crystal & symmetry & case & method & result \\
\hline
hexagonal ScRh3B2 & P6/mmm & under +1.5% shear between [0001] and [1-100] & r2SCAN & electronic DOS in a window of about ±0.2 eV centered on the Fermi energy 0.392 states/eV per atom; strain energy per atom 0.995 meV atom⁻¹; shear stress component 1.696 GPa \\
rhombohedral B4N2PAs & R3m & uniaxial [0001] strain of -1.5% & PBEsol & electronic DOS in a window of about ±0.2 eV centered on the Fermi energy 0.033 states/eV per atom; strain energy per atom 3.415 meV atom⁻¹; axial stress under uniaxial loading (tensile positive) -8.221 GPa \\
HfAgPtZn & I-4m2 & - & r2SCAN+SOC & electronic DOS in a window of about ±0.2 eV centered on the Fermi energy 0.495 states/eV per atom; avg. Fermi velocity vF 5.132 10⁵ m/s \\
tetragonal Al4NPAs2 & P-42m & - & LDA & electronic DOS in a window of about ±0.2 eV centered on the Fermi energy 0.037 states/eV per atom \\
tetragonal Ti3MoNi2 & P4/mmm & - & PBEsol & electronic DOS in a window of about ±0.2 eV centered on the Fermi energy 1.147 states/eV per atom; Voigt–Reuss–Hill shear modulus 49.34 GPa; Young's modulus (Voigt–Reuss–Hill average) 135.1 GPa; C11 244.2 GPa; C12 163.6 GPa; C13 119.3 GPa \\
rhombohedral Y3C & R-3c & at the lattice parameters of Y3O & LDA (VWN) & electronic DOS in a window of about ±0.2 eV centered on the Fermi energy 1.346 states/eV per atom \\
tetragonal Ti2ZnSi & P4/mmm & - & r2SCAN+SOC & electronic DOS in a window of about ±0.2 eV centered on the Fermi energy 0.601 states/eV per atom; avg. Fermi velocity vF 3.998 10⁵ m/s \\
orthorhombic Y2RhAgAl4 & Amm2 & - & HSE06 & electronic DOS in a window of about ±0.2 eV centered on the Fermi energy 0.354 states/eV per atom \\
hexagonal Cu5Al & P-62m & - & r2SCAN & electronic DOS in a window of about ±0.2 eV centered on the Fermi energy 0.277 states/eV per atom; polarization-averaged intraband plasma energy 8.018 eV; ab-plane unscreened plasma frequency 7.585 eV; bare c-axis plasma frequency ωp,c 8.821 eV; (ρλ)_avg over directions 8.200 10⁻¹⁶ Ω m²; basal-plane ρλ 9.032 10⁻¹⁶ Ω m² \\
BaPdSiGe2 & I4mm & +1% biaxial strain in the (100) plane & r2SCAN & electronic DOS in a window of about ±0.2 eV centered on the Fermi energy 0.381 states/eV per atom; strain energy per atom 1.621 meV atom⁻¹; average in-plane normal stress (+ tensile, − compressive) 1.189 GPa \\
cubic Cu3PSe4 & P-43m & - & PBEsol & electronic DOS in a window of about ±0.2 eV centered on the Fermi energy 0.337 states/eV per atom; Voigt–Reuss–Hill shear modulus 24.64 GPa; Young's modulus (Voigt–Reuss–Hill average) 66.59 GPa; C11 94.64 GPa; C12 64.72 GPa; C44 34.42 GPa \\
tetragonal HfTiIr2Ag2Ga2 & P-4m2 & - & SG4 & electronic DOS in a window of about ±0.2 eV centered on the Fermi energy 0.679 states/eV per atom \\
AuCuAl & P3m1 & on the lattice of AuCuZn & PBEsol & electronic DOS in a window of about ±0.2 eV centered on the Fermi energy 0.226 states/eV per atom; avg. Fermi velocity vF 10.54 10⁵ m/s; polarization-averaged intraband plasma energy 7.337 eV; ab-plane unscreened plasma frequency 7.805 eV; bare c-axis plasma frequency ωp,c 6.297 eV; (ρλ)_avg over directions 11.15 10⁻¹⁶ Ω m² \\
CoB & P63/mmc & - & LDA & electronic DOS in a window of about ±0.2 eV centered on the Fermi energy 0.194 states/eV per atom; avg. Fermi velocity vF 5.386 10⁵ m/s \\
trigonal V6CN2 & P312 & - & HSE12 & electronic DOS in a window of about ±0.2 eV centered on the Fermi energy 0.280 states/eV per atom; Voigt–Reuss–Hill shear modulus 166.6 GPa; Young's modulus (Voigt–Reuss–Hill average) 423.7 GPa; C11 526.3 GPa; C12 189.4 GPa; C13 202.0 GPa \\
rhombohedral VWCN & R-3m & - & PBEsol & electronic DOS in a window of about ±0.2 eV centered on the Fermi energy 0.593 states/eV per atom; Voigt–Reuss–Hill shear modulus 104.3 GPa; Young's modulus (Voigt–Reuss–Hill average) 281.9 GPa; C11 486.5 GPa; C12 191.4 GPa; C13 243.8 GPa \\
tetragonal Sc2Ge & P4/nmm & at the lattice parameters of Ti2Ge & rev-vdW-DF2 & electronic DOS in a window of about ±0.2 eV centered on the Fermi energy 0.648 states/eV per atom \\
hexagonal HfTi2 & P-6m2 & - & r2SCAN & electronic DOS in a window of about ±0.2 eV centered on the Fermi energy 0.949 states/eV per atom; avg. Fermi velocity vF 2.395 10⁵ m/s; polarization-averaged intraband plasma energy 3.202 eV; ab-plane unscreened plasma frequency 3.185 eV; bare c-axis plasma frequency ωp,c 3.234 eV; (ρλ)_avg over directions 14.92 10⁻¹⁶ Ω m² \\
tetragonal Au2ZnAsS4 & I-42m & - & SG4 & electronic DOS in a window of about ±0.2 eV centered on the Fermi energy 0.385 states/eV per atom \\
orthorhombic LaYGaSn & Amm2 & - & r2SCAN & electronic DOS in a window of about ±0.2 eV centered on the Fermi energy 0.764 states/eV per atom; avg. Fermi velocity vF 2.926 10⁵ m/s; polarization-averaged intraband plasma energy 2.912 eV; (ρλ)_avg over directions 20.96 10⁻¹⁶ Ω m² \\
rhombohedral LaPdAu2 & R3m & - & MN12-L & electronic DOS in a window of about ±0.2 eV centered on the Fermi energy 0.408 states/eV per atom; avg. Fermi velocity vF 5.309 10⁵ m/s \\
Ba2ScO3 & Immm & +1.5% uniaxial strain along [001] & HISS & electronic DOS in a window of about ±0.2 eV centered on the Fermi energy 0.104 states/eV per atom; strain energy per atom 1.662 meV atom⁻¹; axial stress under uniaxial loading (tensile positive) 1.906 GPa \\
tetragonal HfTiCu & I4mm & - & HSE06 & electronic DOS in a window of about ±0.2 eV centered on the Fermi energy 0.381 states/eV per atom; avg. Fermi velocity vF 4.154 10⁵ m/s; Voigt–Reuss–Hill shear modulus 59.24 GPa; Young's modulus (Voigt–Reuss–Hill average) 153.1 GPa; C11 202.7 GPa; C12 75.81 GPa \\
Ti2SSe3 & Pm & -3% uniaxial strain along [100] & rVV10 & electronic DOS in a window of about ±0.2 eV centered on the Fermi energy 0.295 states/eV per atom; strain energy per atom 2.780 meV atom⁻¹; axial stress under uniaxial loading (tensile positive) -1.485 GPa \\
YSc2Ni3 & P4/mmm & - & r2SCAN-L & electronic DOS in a window of about ±0.2 eV centered on the Fermi energy 0.684 states/eV per atom \\
rhombohedral VRuCoSi3 & R3m & at p = 12 GPa & TM & electronic DOS in a window of about ±0.2 eV centered on the Fermi energy 0.647 states/eV per atom \\
Heusler ScCu2In & - & (001)-plane biaxial strain: +1% & HSE06 & electronic DOS in a window of about ±0.2 eV centered on the Fermi energy 0.286 states/eV per atom; avg. Fermi velocity vF 7.358 10⁵ m/s; strain energy per atom 1.336 meV atom⁻¹; average in-plane normal stress (+ tensile, − compressive) 1.178 GPa \\
CaPtP & P63/mmc & - & WC & electronic DOS in a window of about ±0.2 eV centered on the Fermi energy 0.475 states/eV per atom \\
cubic NbWV4 & F-43m & at the lattice parameters of MnWV4 & HSE06 & electronic DOS in a window of about ±0.2 eV centered on the Fermi energy 0.203 states/eV per atom \\
trigonal Ga3PSb2 & P3m1 & under +1.5% shear between [0001] and [11-20] & PBEsol & electronic DOS in a window of about ±0.2 eV centered on the Fermi energy 0.050 states/eV per atom; strain energy per atom 0.563 meV atom⁻¹; shear stress component 0.469 GPa \\
Y2RuZn & P4/mmm & - & revTPSS & electronic DOS in a window of about ±0.2 eV centered on the Fermi energy 0.676 states/eV per atom \\
trigonal HfV2C2N & P3m1 & - & HSE06 & electronic DOS in a window of about ±0.2 eV centered on the Fermi energy 0.230 states/eV per atom \\